DFT results

## bare Co(0001) surface, surface Co atom (bonded to 9 Co, and to Cl and Mo of the adsorbate; 0.2 Å above the adsorbate-free surface's top heavy atom) beside the adsorbed product of the step MoO2Cl2 → MoOCl2* + O*, areal coverage of 1.19 per square nanometer
PBEsol ΔSCF on r2SCAN+rVV10 geometries results
remark: its lab check passed, but had no case like this; its calibration, in a metal, may not carry over; the product may have lower forms; about the mean of a spin-split line
core-level Co 2p3/2 binding energy (from the Fermi level, calibrated to one measured line): 778.21 eV